First-principles data

Formula  Space group  Functional  V/N [Å³ per atom]
MnAl2  P4/mmm  GGA-PBEsol  15.6